We ran the study of a defect (r2SCAN+rVV10, against HSE06's band edges) on Ti on V's site in V2O5 in C2/m and found that its defect formation energy for a midgap Fermi level, minimized over the allowed atomic chemical potentials is 1.76 eV.
When AlZn2AgS4 in I-42m is calculated with r2SCAN+rVV10, the D_calc is 4.06 g/cm^3, the energy relative to competing phases is 12 meV atom⁻¹ and the cohesive energy E_c is 3.74 eV atom⁻¹.